First-principles data

1. Ga3AlN4 (P3m1), +2.4% shear strain between [0001] and [1-100]: GFN1-xTB (tight binding) E(ε) − E(0) 0.959 meV atom⁻¹, shear stress 0.997 GPa
2. vacancy-ordered double perovskite Cs2I6Sn, +1% uniaxial strain along [001]: PBE+D3(BJ) E(ε) − E(0) 0.045 meV atom⁻¹, σ (uniaxial, tension positive) 0.055 GPa
3. Sc2InAlN4 (R-3m), +1% uniaxial strain along [0001]: PET-OMat-S (machine-learned potential) E(ε) − E(0) 1.330 meV atom⁻¹, σ (uniaxial, tension positive) 3.761 GPa
4. orthorhombic magnesium zinc telluride Mg3ZnTe4 (No. 65), +1.5% uniaxial strain along [001]: r²SCAN E(ε) − E(0) 1.351 meV atom⁻¹, σ (uniaxial, tension positive) 1.121 GPa
5. trigonal tantalum niobium carbide TaNbC (No. 164), +0.75% biaxial strain in the (11-20) plane: optB86b-vdW E(ε) − E(0) 2.405 meV atom⁻¹, average in-plane normal stress (+ tensile, − compressive) 3.677 GPa
6. SnSi6C7 (R3m), -0.75% uniaxial strain along [0001]: PET-MAD-S 1.6+D3(BJ) (machine-learned potential) E(ε) − E(0) 0.926 meV atom⁻¹, σ (uniaxial, tension positive) -3.607 GPa
7. tetragonal S2Se3Zn5 (No. 119), +1% biaxial strain in the (100) plane: Stillinger-Weber (force field) E(ε) − E(0) 1.667 meV atom⁻¹, average in-plane normal stress (+ tensile, − compressive) 1.226 GPa
8. orthorhombic PdSi, +1.5% biaxial strain in the (001) plane, other dimensions held: PET-OMat-S (machine-learned potential) E(ε) − E(0) 6.244 meV atom⁻¹, average in-plane normal stress (+ tensile, − compressive) 4.315 GPa
9. tungsten sulfide WS2, sheet, +1.5% uniaxial strain in its plane, at right angles to a shortest lattice vector, other dimensions held: GFN1-xTB (tight binding) E(ε) − E(0) 3.246 meV atom⁻¹, σ2D (uniaxial, tensile positive) 2.113 N/m
10. half-Heusler BiPtY, -2% uniaxial strain along [111]: PBE E(ε) − E(0) 3.350 meV atom⁻¹, σ (uniaxial, tension positive) -2.168 GPa
11. CdZnSSe (P3m1), -3.6% uniaxial strain along [0001]: PET-MAD-S 1.6 (machine-learned potential) E(ε) − E(0) 8.172 meV atom⁻¹, σ (uniaxial, tension positive) -2.930 GPa
12. AsI3, sheet, +2% biaxial strain in its plane: r²SCAN E(ε) − E(0) 3.667 meV atom⁻¹, average in-plane stress (tensile positive) 0.482 N/m
13. orthorhombic hafnium oxide HfO2 (No. 29), -1% uniaxial strain along [100]: PET-OMAD-S (machine-learned potential) E(ε) − E(0) 1.137 meV atom⁻¹, σ (uniaxial, tension positive) -3.395 GPa
14. antifluorite Li2S (No. 225), +2% biaxial strain in the (001) plane, other dimensions held: WC E(ε) − E(0) 3.767 meV atom⁻¹, average in-plane normal stress (+ tensile, − compressive) 1.873 GPa
15. trigonal sodium lithium sulfide NaLiS2 (No. 156), +1% biaxial strain in the (0001) plane: PBEsol E(ε) − E(0) 0.863 meV atom⁻¹, average in-plane normal stress (+ tensile, − compressive) 0.821 GPa
16. cubic Na3SbSe4 (I-43m), +1.2% biaxial strain in the (001) plane: PBE E(ε) − E(0) 0.504 meV atom⁻¹, average in-plane normal stress (+ tensile, − compressive) 0.395 GPa
17. trigonal BaGaGeH (No. 156), +4.5% biaxial strain in the (11-20) plane, other dimensions held: PET-OMat-S (machine-learned potential) E(ε) − E(0) 24.65 meV atom⁻¹, average in-plane normal stress (+ tensile, − compressive) 3.601 GPa
18. monoclinic sodium beryllium oxide Na2Be2O3 (No. 14), +2.25% shear strain between [001] and [010]: r²SCAN E(ε) − E(0) 1.253 meV atom⁻¹, shear stress 2.000 GPa
19. hafnium niobium selenide HfNbSe4, sheet, -0.5% uniaxial strain in its plane, at right angles to a shortest lattice vector: PET-MAD-S 1.6 (machine-learned potential) E(ε) − E(0) 0.199 meV atom⁻¹, σ2D (uniaxial, tensile positive) -0.322 N/m
20. ZrTi2SnS8, sheet, +4% biaxial strain in its plane: PET-MAD-S 1.6 (machine-learned potential) E(ε) − E(0) 29.59 meV atom⁻¹, average in-plane stress (tensile positive) 3.024 N/m
21. Tl-2201 (Ba2CuO6Tl2) (No. 139), +1.5% uniaxial strain along [110]: PET-MAD-S 1.6 (machine-learned potential) E(ε) − E(0) 1.249 meV atom⁻¹, σ (uniaxial, tension positive) 1.636 GPa
22. monoclinic zirconium titanium selenide ZrTiSe4 (No. 10), +1.2% biaxial strain in the (100) plane: r²SCAN+D3(BJ) E(ε) − E(0) 2.683 meV atom⁻¹, average in-plane normal stress (+ tensile, − compressive) 1.625 GPa
23. tetragonal Br6K2Sn (No. 128), +2.4% biaxial strain in the (001) plane, other dimensions held: PBE+D3 E(ε) − E(0) 3.644 meV atom⁻¹, average in-plane normal stress (+ tensile, − compressive) 0.689 GPa
24. monoclinic As2GaIn2Sb (No. 8), +0.8% biaxial strain in the (100) plane: PET-OMat-S (machine-learned potential) E(ε) − E(0) 1.148 meV atom⁻¹, average in-plane normal stress (+ tensile, − compressive) 0.758 GPa
25. orthorhombic Fe-Pt-Ni compound FePtNi2 (No. 25), -3% biaxial strain in the (001) plane: PBE (remark: doubtful) E(ε) − E(0) 21.34 meV atom⁻¹
26. trigonal MgSSeZn (No. 156), +1.2% biaxial strain in the (0001) plane: MACE-MPA-0 (machine-learned potential) E(ε) − E(0) 2.179 meV atom⁻¹, average in-plane normal stress (+ tensile, − compressive) 1.221 GPa
27. monoclinic HfO8Si3 (No. 3), +0.75% biaxial strain in the (001) plane: PBE E(ε) − E(0) 1.393 meV atom⁻¹, average in-plane normal stress (+ tensile, − compressive) 3.672 GPa
28. monoclinic MoS2Se2W (No. 6), +1% biaxial strain in the (001) plane: rev-vdW-DF2 E(ε) − E(0) 2.736 meV atom⁻¹, average in-plane normal stress (+ tensile, − compressive) 2.379 GPa
29. monoclinic GeNiPtSi (No. 11), +3% uniaxial strain along [010], other dimensions held: PET-MAD-S 1.6 (machine-learned potential) E(ε) − E(0) 7.412 meV atom⁻¹, σ (uniaxial, tension positive) 5.368 GPa
30. FeCoB (Fmmm), +1.5% shear strain between [010] and [100]: PET-OMat-S (machine-learned potential) E(ε) − E(0) 0.780 meV atom⁻¹, shear stress 1.867 GPa
31. beta-quartz O2Si, -1% uniaxial strain along [11-20]: PBE E(ε) − E(0) 0.593 meV atom⁻¹, σ (uniaxial, tension positive) -1.232 GPa
32. trigonal Al3AsPSb (No. 156), -3% biaxial strain in the (0001) plane: PBEsol E(ε) − E(0) 20.53 meV atom⁻¹, average in-plane normal stress (+ tensile, − compressive) -4.497 GPa